Computed values

When TcAlSi (space group P4/nmm) (temperature: 300, grain: 20, mass of: Tc, mass: 55.0) is calculated with Boltzmann equation in r²SCAN, with Tc's mass set to 55, the mean lattice thermal conductivity at 300 K by the Boltzmann equation in r2SCAN, with one element's mass changed is 40.30 W/(m K), the lattice thermal conductivity in its best direction at 300 K by the Boltzmann equation in r2SCAN, with one element's mass changed is 46.43 W/(m K), the lattice thermal conductivity in its worst direction at 300 K by the Boltzmann equation in r2SCAN, with one element's mass changed is 28.03 W/(m K), the ratio of the best direction's lattice thermal conductivity to the worst's at 300 K by the Boltzmann equation in r2SCAN, with one element's mass changed is 1.66, the mean lattice thermal conductivity with one isotope of each element at 300 K by the Boltzmann equation in r2SCAN, with one element's mass changed is 41.78 W/(m K) and the mean width of the phonons, as a share of their frequency, at 300 K by the Boltzmann equation in r2SCAN, with one element's mass changed is 0.30 %.

When ordered Hg0.5Cd0.5Se (space group P-4m2) (temperature: 300, mass of: Se, mass: 32.1) is calculated with Boltzmann equation in r²SCAN+rVV10, with Se's mass set to 32.1, the mean lattice thermal conductivity at 300 K by the Boltzmann equation in r2SCAN, with one element's mass changed is 0.76 W/(m K), the lattice thermal conductivity in its best direction at 300 K by the Boltzmann equation in r2SCAN, with one element's mass changed is 0.87 W/(m K), the lattice thermal conductivity in its worst direction at 300 K by the Boltzmann equation in r2SCAN, with one element's mass changed is 0.54 W/(m K), the ratio of the best direction's lattice thermal conductivity to the worst's at 300 K by the Boltzmann equation in r2SCAN, with one element's mass changed is 1.61, the mean lattice thermal conductivity with one isotope of each element at 300 K by the Boltzmann equation in r2SCAN, with one element's mass changed is 0.76 W/(m K) and the mean width of the phonons, as a share of their frequency, at 300 K by the Boltzmann equation in r2SCAN, with one element's mass changed is 7.03 %.

When Na2GeSi3P6 (space group C2) (temperature: 300, mass of: Ge, mass: 28.1) is calculated with Boltzmann equation in r²SCAN, with Ge's mass set to 28.1, the mean lattice thermal conductivity at 300 K by the Boltzmann equation in r2SCAN, with one element's mass changed is 1.18 W/(m K), the lattice thermal conductivity in its best direction at 300 K by the Boltzmann equation in r2SCAN, with one element's mass changed is 1.61 W/(m K), the lattice thermal conductivity in its worst direction at 300 K by the Boltzmann equation in r2SCAN, with one element's mass changed is 0.45 W/(m K), the ratio of the best direction's lattice thermal conductivity to the worst's at 300 K by the Boltzmann equation in r2SCAN, with one element's mass changed is 3.60, the mean lattice thermal conductivity with one isotope of each element at 300 K by the Boltzmann equation in r2SCAN, with one element's mass changed is 1.19 W/(m K) and the mean width of the phonons, as a share of their frequency, at 300 K by the Boltzmann equation in r2SCAN, with one element's mass changed is 3.88 %.

We ran Boltzmann equation in r²SCAN, with Sr's mass set to 16 on SrBe3O4 (space group P-62c) (temperature: 300, mass of: Sr, mass: 16.0) and found that its mean lattice thermal conductivity at 300 K by the Boltzmann equation in r2SCAN, with one element's mass changed is 11.82 W/(m K), its lattice thermal conductivity in its best direction at 300 K by the Boltzmann equation in r2SCAN, with one element's mass changed is 12.06 W/(m K), its lattice thermal conductivity in its worst direction at 300 K by the Boltzmann equation in r2SCAN, with one element's mass changed is 11.35 W/(m K), its ratio of the best direction's lattice thermal conductivity to the worst's at 300 K by the Boltzmann equation in r2SCAN, with one element's mass changed is 1.06, its mean lattice thermal conductivity with one isotope of each element at 300 K by the Boltzmann equation in r2SCAN, with one element's mass changed is 11.85 W/(m K) and its mean width of the phonons, as a share of their frequency, at 300 K by the Boltzmann equation in r2SCAN, with one element's mass changed is 1.80 %.

We ran Boltzmann equation in r²SCAN, with Be's mass set to 1 on BeSiO3 (space group R-3c) (temperature: 300, grain: 20, mass of: Be, mass: 1.0) and found that its mean lattice thermal conductivity at 300 K by the Boltzmann equation in r2SCAN, with one element's mass changed is 17.22 W/(m K), its lattice thermal conductivity in its best direction at 300 K by the Boltzmann equation in r2SCAN, with one element's mass changed is 21.58 W/(m K), its lattice thermal conductivity in its worst direction at 300 K by the Boltzmann equation in r2SCAN, with one element's mass changed is 15.04 W/(m K), its ratio of the best direction's lattice thermal conductivity to the worst's at 300 K by the Boltzmann equation in r2SCAN, with one element's mass changed is 1.43, its mean lattice thermal conductivity with one isotope of each element at 300 K by the Boltzmann equation in r2SCAN, with one element's mass changed is 17.28 W/(m K) and its mean width of the phonons, as a share of their frequency, at 300 K by the Boltzmann equation in r2SCAN, with one element's mass changed is 4.46 %.

When chalcopyrite BeSnN2 (temperature: 300, mass of: Be, mass: 65.4) is calculated with Boltzmann equation in r²SCAN+rVV10, with Be's mass set to 65.4, the mean lattice thermal conductivity at 300 K by the Boltzmann equation in r2SCAN, with one element's mass changed is 25.61 W/(m K), the lattice thermal conductivity in its best direction at 300 K by the Boltzmann equation in r2SCAN, with one element's mass changed is 26.24 W/(m K), the lattice thermal conductivity in its worst direction at 300 K by the Boltzmann equation in r2SCAN, with one element's mass changed is 24.35 W/(m K), the ratio of the best direction's lattice thermal conductivity to the worst's at 300 K by the Boltzmann equation in r2SCAN, with one element's mass changed is 1.08, the mean lattice thermal conductivity with one isotope of each element at 300 K by the Boltzmann equation in r2SCAN, with one element's mass changed is 27.09 W/(m K) and the mean width of the phonons, as a share of their frequency, at 300 K by the Boltzmann equation in r2SCAN, with one element's mass changed is 0.76 %.

We ran Boltzmann equation in r²SCAN, with Cd's mass set to 200.6 on CdMnS2 (space group P3m1) (temperature: 300, mass of: Cd, mass: 200.6) (remark: without scattering by spins) and found that its mean lattice thermal conductivity at 300 K by the Boltzmann equation in r2SCAN, with one element's mass changed is 6.14 W/(m K), its lattice thermal conductivity in its best direction at 300 K by the Boltzmann equation in r2SCAN, with one element's mass changed is 7.46 W/(m K), its lattice thermal conductivity in its worst direction at 300 K by the Boltzmann equation in r2SCAN, with one element's mass changed is 3.50 W/(m K), its ratio of the best direction's lattice thermal conductivity to the worst's at 300 K by the Boltzmann equation in r2SCAN, with one element's mass changed is 2.13, its mean lattice thermal conductivity with one isotope of each element at 300 K by the Boltzmann equation in r2SCAN, with one element's mass changed is 6.28 W/(m K) and its lattice thermal conductivity along a at 300 K by the Boltzmann equation in r2SCAN, with one element's mass changed is 7.46 W/(m K).

When Al2Si2O7 (space group C2/c) (temperature: 300, mass of: Al, mass: 45.0) is calculated with Boltzmann equation in r²SCAN, with Al's mass set to 45, the mean lattice thermal conductivity at 300 K by the Boltzmann equation in r2SCAN, with one element's mass changed is 19.76 W/(m K), the lattice thermal conductivity in its best direction at 300 K by the Boltzmann equation in r2SCAN, with one element's mass changed is 21.46 W/(m K), the lattice thermal conductivity in its worst direction at 300 K by the Boltzmann equation in r2SCAN, with one element's mass changed is 18.67 W/(m K), the ratio of the best direction's lattice thermal conductivity to the worst's at 300 K by the Boltzmann equation in r2SCAN, with one element's mass changed is 1.15, the mean lattice thermal conductivity with one isotope of each element at 300 K by the Boltzmann equation in r2SCAN, with one element's mass changed is 19.80 W/(m K) and the mean width of the phonons, as a share of their frequency, at 300 K by the Boltzmann equation in r2SCAN, with one element's mass changed is 0.83 %.

When ErWB4 (space group Pbam) (temperature: 300, mass of: B, mass: 30.0) is calculated with Boltzmann equation in r²SCAN, with B's mass set to 30, the mean lattice thermal conductivity at 300 K by the Boltzmann equation in r2SCAN, with one element's mass changed is 22.28 W/(m K), the lattice thermal conductivity in its best direction at 300 K by the Boltzmann equation in r2SCAN, with one element's mass changed is 24.68 W/(m K), the lattice thermal conductivity in its worst direction at 300 K by the Boltzmann equation in r2SCAN, with one element's mass changed is 19.54 W/(m K), the ratio of the best direction's lattice thermal conductivity to the worst's at 300 K by the Boltzmann equation in r2SCAN, with one element's mass changed is 1.26, the mean lattice thermal conductivity with one isotope of each element at 300 K by the Boltzmann equation in r2SCAN, with one element's mass changed is 23.59 W/(m K) and the mean width of the phonons, as a share of their frequency, at 300 K by the Boltzmann equation in r2SCAN, with one element's mass changed is 0.38 %.

We ran Boltzmann equation in r²SCAN, with Be's mass set to 65.4 on ZnBeO2 (space group I-42d) (temperature: 300, mass of: Be, mass: 65.4) and found that its mean lattice thermal conductivity at 300 K by the Boltzmann equation in r2SCAN, with one element's mass changed is 29.67 W/(m K), its lattice thermal conductivity in its best direction at 300 K by the Boltzmann equation in r2SCAN, with one element's mass changed is 31.52 W/(m K), its lattice thermal conductivity in its worst direction at 300 K by the Boltzmann equation in r2SCAN, with one element's mass changed is 25.98 W/(m K), its ratio of the best direction's lattice thermal conductivity to the worst's at 300 K by the Boltzmann equation in r2SCAN, with one element's mass changed is 1.21, its mean lattice thermal conductivity with one isotope of each element at 300 K by the Boltzmann equation in r2SCAN, with one element's mass changed is 30.95 W/(m K) and its mean width of the phonons, as a share of their frequency, at 300 K by the Boltzmann equation in r2SCAN, with one element's mass changed is 1.21 %.

When YWB4 (space group Pbam) (temperature: 300, mass of: B, mass: 24.0) is calculated with Boltzmann equation in r²SCAN, with B's mass set to 24, the mean lattice thermal conductivity at 300 K by the Boltzmann equation in r2SCAN, with one element's mass changed is 25.52 W/(m K), the lattice thermal conductivity in its best direction at 300 K by the Boltzmann equation in r2SCAN, with one element's mass changed is 30.52 W/(m K), the lattice thermal conductivity in its worst direction at 300 K by the Boltzmann equation in r2SCAN, with one element's mass changed is 21.56 W/(m K), the ratio of the best direction's lattice thermal conductivity to the worst's at 300 K by the Boltzmann equation in r2SCAN, with one element's mass changed is 1.42, the mean lattice thermal conductivity with one isotope of each element at 300 K by the Boltzmann equation in r2SCAN, with one element's mass changed is 26.82 W/(m K) and the mean width of the phonons, as a share of their frequency, at 300 K by the Boltzmann equation in r2SCAN, with one element's mass changed is 0.37 %.

When GaGeCN (space group P3m1) (temperature: 300, mass of: N, mass: 11.0) is calculated with Boltzmann equation in r²SCAN, with N's mass set to 11, the mean lattice thermal conductivity at 300 K by the Boltzmann equation in r2SCAN, with one element's mass changed is 188.86 W/(m K), the lattice thermal conductivity in its best direction at 300 K by the Boltzmann equation in r2SCAN, with one element's mass changed is 199.35 W/(m K), the lattice thermal conductivity in its worst direction at 300 K by the Boltzmann equation in r2SCAN, with one element's mass changed is 167.86 W/(m K), the ratio of the best direction's lattice thermal conductivity to the worst's at 300 K by the Boltzmann equation in r2SCAN, with one element's mass changed is 1.19, the mean lattice thermal conductivity with one isotope of each element at 300 K by the Boltzmann equation in r2SCAN, with one element's mass changed is 375.34 W/(m K) and the mean width of the phonons, as a share of their frequency, at 300 K by the Boltzmann equation in r2SCAN, with one element's mass changed is 0.10 %.

We ran Boltzmann equation in r²SCAN, with Be's mass set to 65.4 on chalcopyrite BeSiAs2 (temperature: 300, mass of: Be, mass: 65.4) and found that its mean lattice thermal conductivity at 300 K by the Boltzmann equation in r2SCAN, with one element's mass changed is 44.44 W/(m K), its lattice thermal conductivity in its best direction at 300 K by the Boltzmann equation in r2SCAN, with one element's mass changed is 45.13 W/(m K), its lattice thermal conductivity in its worst direction at 300 K by the Boltzmann equation in r2SCAN, with one element's mass changed is 43.05 W/(m K), its ratio of the best direction's lattice thermal conductivity to the worst's at 300 K by the Boltzmann equation in r2SCAN, with one element's mass changed is 1.05, its mean lattice thermal conductivity with one isotope of each element at 300 K by the Boltzmann equation in r2SCAN, with one element's mass changed is 44.60 W/(m K) and its mean width of the phonons, as a share of their frequency, at 300 K by the Boltzmann equation in r2SCAN, with one element's mass changed is 0.32 %.

We ran Boltzmann equation in r²SCAN+rVV10, with Pt's mass set to 72.6 on PtSnO3 (space group R-3) (temperature: 300, mass of: Pt, mass: 72.6) and found that its mean lattice thermal conductivity at 300 K by the Boltzmann equation in r2SCAN, with one element's mass changed is 21.21 W/(m K), its lattice thermal conductivity in its best direction at 300 K by the Boltzmann equation in r2SCAN, with one element's mass changed is 30.17 W/(m K), its lattice thermal conductivity in its worst direction at 300 K by the Boltzmann equation in r2SCAN, with one element's mass changed is 3.27 W/(m K), its ratio of the best direction's lattice thermal conductivity to the worst's at 300 K by the Boltzmann equation in r2SCAN, with one element's mass changed is 9.22, its mean lattice thermal conductivity with one isotope of each element at 300 K by the Boltzmann equation in r2SCAN, with one element's mass changed is 21.67 W/(m K) and its mean width of the phonons, as a share of their frequency, at 300 K by the Boltzmann equation in r2SCAN, with one element's mass changed is 1.10 %.

We ran Boltzmann equation in r²SCAN+rVV10, with Nb's mass set to 50.9 on Ru2NbIn (space group Fm-3m) (temperature: 300, mass of: Nb, mass: 50.9) (remark: without scattering by electrons) and found that its mean lattice thermal conductivity at 300 K by the Boltzmann equation in r2SCAN, with one element's mass changed is 18.86 W/(m K), its lattice thermal conductivity in its best direction at 300 K by the Boltzmann equation in r2SCAN, with one element's mass changed is 18.86 W/(m K), its lattice thermal conductivity in its worst direction at 300 K by the Boltzmann equation in r2SCAN, with one element's mass changed is 18.86 W/(m K), its ratio of the best direction's lattice thermal conductivity to the worst's at 300 K by the Boltzmann equation in r2SCAN, with one element's mass changed is 1.00, its mean lattice thermal conductivity with one isotope of each element at 300 K by the Boltzmann equation in r2SCAN, with one element's mass changed is 20.88 W/(m K) and its lattice thermal conductivity along a at 300 K by the Boltzmann equation in r2SCAN, with one element's mass changed is 18.86 W/(m K).

We ran Boltzmann equation in r²SCAN, with Co's mass set to 27 on magnesium cobaltite (MgCo2O4) (space group Fd-3m) (temperature: 300, mass of: Co, mass: 27.0) and found that its mean lattice thermal conductivity at 300 K by the Boltzmann equation in r2SCAN, with one element's mass changed is 60.66 W/(m K), its lattice thermal conductivity in its best direction at 300 K by the Boltzmann equation in r2SCAN, with one element's mass changed is 60.66 W/(m K), its lattice thermal conductivity in its worst direction at 300 K by the Boltzmann equation in r2SCAN, with one element's mass changed is 60.66 W/(m K), its ratio of the best direction's lattice thermal conductivity to the worst's at 300 K by the Boltzmann equation in r2SCAN, with one element's mass changed is 1.00, its mean lattice thermal conductivity with one isotope of each element at 300 K by the Boltzmann equation in r2SCAN, with one element's mass changed is 61.78 W/(m K) and its mean width of the phonons, as a share of their frequency, at 300 K by the Boltzmann equation in r2SCAN, with one element's mass changed is 0.40 %.

When RbMgAlP2 (space group P2/m) (temperature: 300, mass of: Rb, mass: 39.1) is calculated with Boltzmann equation in r²SCAN, with Rb's mass set to 39.1, the mean lattice thermal conductivity at 300 K by the Boltzmann equation in r2SCAN, with one element's mass changed is 5.66 W/(m K), the lattice thermal conductivity in its best direction at 300 K by the Boltzmann equation in r2SCAN, with one element's mass changed is 8.04 W/(m K), the lattice thermal conductivity in its worst direction at 300 K by the Boltzmann equation in r2SCAN, with one element's mass changed is 2.73 W/(m K), the ratio of the best direction's lattice thermal conductivity to the worst's at 300 K by the Boltzmann equation in r2SCAN, with one element's mass changed is 2.95, the mean lattice thermal conductivity with one isotope of each element at 300 K by the Boltzmann equation in r2SCAN, with one element's mass changed is 5.73 W/(m K) and the mean width of the phonons, as a share of their frequency, at 300 K by the Boltzmann equation in r2SCAN, with one element's mass changed is 0.95 %.

When MgBeMn2Al4Mo3O16 (space group P3m1) (temperature: 300, mass of: Mo, mass: 40.0) is calculated with Boltzmann equation in r²SCAN, with Mo's mass set to 40 (remark: without scattering by spins), the mean lattice thermal conductivity at 300 K by the Boltzmann equation in r2SCAN, with one element's mass changed is 11.94 W/(m K), the lattice thermal conductivity in its best direction at 300 K by the Boltzmann equation in r2SCAN, with one element's mass changed is 13.19 W/(m K), the lattice thermal conductivity in its worst direction at 300 K by the Boltzmann equation in r2SCAN, with one element's mass changed is 9.43 W/(m K), the ratio of the best direction's lattice thermal conductivity to the worst's at 300 K by the Boltzmann equation in r2SCAN, with one element's mass changed is 1.40, the mean lattice thermal conductivity with one isotope of each element at 300 K by the Boltzmann equation in r2SCAN, with one element's mass changed is 12.00 W/(m K) and the lattice thermal conductivity along a at 300 K by the Boltzmann equation in r2SCAN, with one element's mass changed is 13.19 W/(m K).

We ran Boltzmann equation in r²SCAN, with Ba's mass set to 24 on BaW6O12 (space group R-3) (temperature: 300, grain: 50, mass of: Ba, mass: 24.0) and found that its mean lattice thermal conductivity at 300 K by the Boltzmann equation in r2SCAN, with one element's mass changed is 6.04 W/(m K), its lattice thermal conductivity in its best direction at 300 K by the Boltzmann equation in r2SCAN, with one element's mass changed is 7.88 W/(m K), its lattice thermal conductivity in its worst direction at 300 K by the Boltzmann equation in r2SCAN, with one element's mass changed is 5.11 W/(m K), its ratio of the best direction's lattice thermal conductivity to the worst's at 300 K by the Boltzmann equation in r2SCAN, with one element's mass changed is 1.54, its mean lattice thermal conductivity with one isotope of each element at 300 K by the Boltzmann equation in r2SCAN, with one element's mass changed is 6.06 W/(m K) and its mean width of the phonons, as a share of their frequency, at 300 K by the Boltzmann equation in r2SCAN, with one element's mass changed is 1.39 %.

We ran Boltzmann equation in r²SCAN+rVV10, with Ba's mass set to 173 on Ba2Pr3As4Br (space group R-3m) (temperature: 300, mass of: Ba, mass: 173.0) (remark: without scattering by electrons) and found that its mean lattice thermal conductivity at 300 K by the Boltzmann equation in r2SCAN, with one element's mass changed is 3.51 W/(m K), its lattice thermal conductivity in its best direction at 300 K by the Boltzmann equation in r2SCAN, with one element's mass changed is 4.24 W/(m K), its lattice thermal conductivity in its worst direction at 300 K by the Boltzmann equation in r2SCAN, with one element's mass changed is 2.05 W/(m K), its ratio of the best direction's lattice thermal conductivity to the worst's at 300 K by the Boltzmann equation in r2SCAN, with one element's mass changed is 2.07, its mean lattice thermal conductivity with one isotope of each element at 300 K by the Boltzmann equation in r2SCAN, with one element's mass changed is 3.53 W/(m K) and its lattice thermal conductivity along a at 300 K by the Boltzmann equation in r2SCAN, with one element's mass changed is 4.24 W/(m K).

When Be2GeSiN4 (space group I-42m) (temperature: 300, mass of: Be, mass: 27.0) is calculated with Boltzmann equation in r²SCAN, with Be's mass set to 27, the mean lattice thermal conductivity at 300 K by the Boltzmann equation in r2SCAN, with one element's mass changed is 73.56 W/(m K), the lattice thermal conductivity in its best direction at 300 K by the Boltzmann equation in r2SCAN, with one element's mass changed is 77.10 W/(m K), the lattice thermal conductivity in its worst direction at 300 K by the Boltzmann equation in r2SCAN, with one element's mass changed is 66.47 W/(m K), the ratio of the best direction's lattice thermal conductivity to the worst's at 300 K by the Boltzmann equation in r2SCAN, with one element's mass changed is 1.16, the mean lattice thermal conductivity with one isotope of each element at 300 K by the Boltzmann equation in r2SCAN, with one element's mass changed is 78.95 W/(m K) and the mean width of the phonons, as a share of their frequency, at 300 K by the Boltzmann equation in r2SCAN, with one element's mass changed is 0.39 %.

When MgZr(BO3)2 (space group R-3) (temperature: 300, mass of: Zr, mass: 24.3) is calculated with Boltzmann equation in r²SCAN, with Zr's mass set to 24.3, the mean lattice thermal conductivity at 300 K by the Boltzmann equation in r2SCAN, with one element's mass changed is 13.98 W/(m K), the lattice thermal conductivity in its best direction at 300 K by the Boltzmann equation in r2SCAN, with one element's mass changed is 15.02 W/(m K), the lattice thermal conductivity in its worst direction at 300 K by the Boltzmann equation in r2SCAN, with one element's mass changed is 11.89 W/(m K), the ratio of the best direction's lattice thermal conductivity to the worst's at 300 K by the Boltzmann equation in r2SCAN, with one element's mass changed is 1.26, the mean lattice thermal conductivity with one isotope of each element at 300 K by the Boltzmann equation in r2SCAN, with one element's mass changed is 14.28 W/(m K) and the mean width of the phonons, as a share of their frequency, at 300 K by the Boltzmann equation in r2SCAN, with one element's mass changed is 1.11 %.

We ran Boltzmann equation in r²SCAN, with Y's mass set to 175 on Li2LuYFe2H12 (space group I-42d) (temperature: 300, mass of: Y, mass: 175.0) and found that its mean lattice thermal conductivity at 300 K by the Boltzmann equation in r2SCAN, with one element's mass changed is 4.52 W/(m K), its lattice thermal conductivity in its best direction at 300 K by the Boltzmann equation in r2SCAN, with one element's mass changed is 4.56 W/(m K), its lattice thermal conductivity in its worst direction at 300 K by the Boltzmann equation in r2SCAN, with one element's mass changed is 4.44 W/(m K), its ratio of the best direction's lattice thermal conductivity to the worst's at 300 K by the Boltzmann equation in r2SCAN, with one element's mass changed is 1.03, its mean lattice thermal conductivity with one isotope of each element at 300 K by the Boltzmann equation in r2SCAN, with one element's mass changed is 4.53 W/(m K) and its mean width of the phonons, as a share of their frequency, at 300 K by the Boltzmann equation in r2SCAN, with one element's mass changed is 4.00 %.

When Li2NiSnO4 (space group P2/m) (temperature: 300, grain: 20, mass of: Li, mass: 1.0) is calculated with Boltzmann equation in r²SCAN, with Li's mass set to 1 (remark: without scattering by spins), the mean lattice thermal conductivity at 300 K by the Boltzmann equation in r2SCAN, with one element's mass changed is 6.27 W/(m K), the lattice thermal conductivity in its best direction at 300 K by the Boltzmann equation in r2SCAN, with one element's mass changed is 9.27 W/(m K), the lattice thermal conductivity in its worst direction at 300 K by the Boltzmann equation in r2SCAN, with one element's mass changed is 3.31 W/(m K), the ratio of the best direction's lattice thermal conductivity to the worst's at 300 K by the Boltzmann equation in r2SCAN, with one element's mass changed is 2.80, the mean lattice thermal conductivity with one isotope of each element at 300 K by the Boltzmann equation in r2SCAN, with one element's mass changed is 6.36 W/(m K) and the lattice thermal conductivity along a at 300 K by the Boltzmann equation in r2SCAN, with one element's mass changed is 6.21 W/(m K).